DFT (r2SCAN) gives low-density amorphous InGaZnO$_4$ (5.24 g/cm³) with an O vacancy (mean over O[2In+1Ga] environments) (remark: a learned potential made the glass; not checked against measurements) an energy relative to the average O site (charge +2) of 0.13 eV.